Formula	Symmetry	Case	Theory	Remark	²⁵Mg principal hyperfine coupling constant of smallest magnitude [MHz]	²⁵Mg A-tensor eigenvalue ranked second by absolute value [MHz]	Largest-magnitude principal value of the ²⁵Mg hyperfine tensor [MHz]
magnesia	Fm$\bar{3}$m	Pd incorporated on the Mg sublattice, charge -1, spin 1/2, about D4h symmetry, nucleus: Mg with 6 O at 1.92 to 2.13 Å, 4.3 Å from the atom with the most spin, mean of 2 alike	HSE06	the isotropic part lacks core polarization	0.43	0.50	0.50